DFT results

crystal, space group, system, theory, remark, result
amorphous In-Ga oxide (In:Ga = 1:1), -, "O atom (bonded to 3 In; 3.95 Å from the defect) at an O vacancy holding one H (charge -1; as H on metal; the missing O was bonded to 4 In; nearest metals In at 2.0 Å, In at 2.1 Å, In at 2.3 Å, In at 2.4 Å and In at 3.8 Å)", DFT-r2SCAN, "such values missed their lab check; a learned potential made the glass; it may ionize in a larger cell; metals trap two of the electrons, and in HSE06 such forms are almost never as stable as charge +1", NQCC C_Q for ¹⁷O 5.03 MHz; electric-field-gradient (EFG) asymmetry η 0.73
"In2SSe (GaSe structure) bilayer, layers ordered S-In-In-Se then Se-In-In-S going up, under AbbA BccB → AbbA CaaC sliding", -, "sites lettered from the bottom, anions in capitals", DFT (LDA), not checked against measurements; the LDA lacks long-range dispersion, interlayer adhesion energy 10.15 meV Å⁻²
"(111)-oriented CoSi2 with a bare surface ending in the atomic planes Si, Co, Si", -, "surface Si atom (bonded to 3 Co and 3 Si, and to C of the adsorbate; 0.1 Å below the adsorbate-free surface's top heavy atom) beside intact adsorbed NiCp2, coverage 0.91 per nm²", r2SCAN+rVV10, "partly dissociated, with a bond stretched by over 18%", smallest bond length d(Si–Co) 2.24 Å; longest Si-Co bond distance 2.28 Å; d_Si-Si 2.57 Å; interatomic distance of the Si-C bond (substrate to adsorbate) 2.00 Å
Ir(111)-(2×2) with 0.25 ML of O in fcc sites, -, "surface O atom (bonded to 3 Ir, and to Ga of the adsorbate; 0.1 Å above the adsorbate-free surface's top heavy atom) beside intact adsorbed GaCl3, coverage 0.98 per nm²", r2SCAN+rVV10, "at best metastable, as a reacted form is lower", smallest bond length d(O–Ir) 2.10 Å; longest O-Ir bond distance 2.15 Å; interatomic distance of the O-Ga bond (substrate to adsorbate) 1.90 Å
MgO, Fm-3m, "As on Mg's site, neutral, 1 unpaired electron, 1e20 defects/cm³", r2SCAN + T-matrix and Boltzmann transport, this method missed its lab check; leaves out scattering by the defect's spin or reorientation, lattice contribution to the thermal conductivity at 200 K 48.7 W/mK; lattice contribution to the thermal conductivity at 400 K 28.0 W/mK; lattice contribution to the thermal conductivity at 600 K 19.1 W/mK
single Ru adatom at an A step (with a square microfacet) of Os(0001), -, -, transition-state theory on RPBE with r2SCAN+rVV10's prefactor, the same calculation in r2SCAN+rVV10 missed its lab check on barriers, k_edge per path for hopping along the step foot (T = 25 °C) 3.3e-10 s⁻¹; k_edge per path for hopping along the step foot (T = 100 °C) 1e-05 s⁻¹; k_edge per path for hopping along the step foot (T = 250 °C) 1.3 s⁻¹; k_edge per path for hopping along the step foot (T = 400 °C) 920 s⁻¹
GaN(0001) with 75 % F coverage relative to top-layer Ga, -, "ligand transfer F* + SiCl2(CH3)2 → Cl* + SiFCl(CH3)2, which hands Cl to a top Ga atom (originally bonded to 3 N and 3 F), 1.40 nm² cell", transition-state theory on RPBE//r2SCAN+rVV10, r2SCAN+rVV10 missed its lab check on barriers; a higher saddle may lie on the way; other bonds change too; the polar slab has an unscreened field, "lg(k/s⁻¹) at 150 °C, reactant already adsorbed 8.5"
a bilayer of SnSSe (Se-Sn-S from the bottom) on HfSe2 in AbC AbC stacking, -, "sites lettered from the bottom, anions in capitals, strained to a common lattice", DFT (LDA), not checked against measurements, interlayer gap Δz between the interfacial atomic planes 2.876 Å; electrostatic potential difference (vacuum above minus vacuum below) -322.9 mV; ω_shear (rigid layers) 16.9 cm⁻¹; wavenumber of the rigid-layer breathing mode 32.1 cm⁻¹